* an isolated pair of neutral Be and Ca atoms, lowest electronic state found, spin-unrestricted: scalar-relativistic MP2 (remark: less sure, as one determinant describes the pair poorly; unlike r2SCAN's) Nα − Nβ at R = 2.6 Å 0.00
* an isolated pair of neutral K and Zr atoms, lowest electronic state found, spin-unrestricted: scalar-relativistic r²SCAN Nα − Nβ at R = 0.25 Å 5, Nα − Nβ at R = 0.35 Å 3, Nα − Nβ at R = 0.4 Å 1, Nα − Nβ at R = 0.45 Å 1, Nα − Nβ at R = 0.5 Å 1, Nα − Nβ at R = 0.6 Å 3
* an isolated pair of neutral V and Mn atoms, lowest electronic state found, spin-unrestricted: scalar-relativistic r²SCAN Nα − Nβ at R = 0.2 Å 4, Nα − Nβ at R = 0.25 Å 0.00, Nα − Nβ at R = 0.3 Å 0.00, Nα − Nβ at R = 0.35 Å 0.00, Nα − Nβ at R = 0.4 Å 2, Nα − Nβ at R = 0.45 Å 2
* system of two uncharged Cu atoms in free space, lowest unrestricted SCF solution located: scalar-relativistic r²SCAN Nα − Nβ at R = 0.6 Å 0.00, Nα − Nβ at R = 0.7 Å 2, Nα − Nβ at R = 0.8 Å 4, Nα − Nβ at R = 0.9 Å 2, Nα − Nβ at R = 1 Å 2, Nα − Nβ at R = 1.3 Å 0.00
* an isolated pair of neutral Ne and Cr atoms, lowest electronic state found, spin-unrestricted: scalar-relativistic ωB97M-V (remark: unlike r2SCAN's) Nα − Nβ at R = 1.6 Å 4, Nα − Nβ at R = 1.8 Å 4
* an isolated pair of neutral Co and Mo atoms, lowest electronic state found, spin-unrestricted: scalar-relativistic Hartree-Fock (remark: unlike r2SCAN's) Nα − Nβ at R = 1 Å 5, Nα − Nβ at R = 1.1 Å 1, Nα − Nβ at R = 1.2 Å 1, Nα − Nβ at R = 1.3 Å 1, Nα − Nβ at R = 1.4 Å 1
* an isolated pair of neutral Al and Ti atoms, lowest electronic state found, spin-unrestricted: scalar-relativistic r²SCAN (remark: spin-contaminated, so the true ground state's may differ) Nα − Nβ at R = 1.1 Å 1
* neutral F atom interacting with a neutral Zr atom in vacuum, lowest unrestricted SCF solution located: scalar-relativistic LDA (remark: unlike r2SCAN's) Nα − Nβ at R = 0.7 Å 1, Nα − Nβ at R = 1.2 Å 1, Nα − Nβ at R = 1.5 Å 1, Nα − Nβ at R = 1.6 Å 1